antipolar Pbca Hf0.5Zr0.5O2 (010) slab in vacuum (6 cation layers), indices defined for lattice constants 10.0, 5.2, 5.1 Å, hafnium and zirconium occupying alternate planes, double-sided adsorption with 2 HF per side in a 51 Å² cell by r2SCAN+rVV10 (remark: not checked against measurements; sensitive to the arrangement of H) -> abs. face-to-face vacuum-level offset 0.08 eV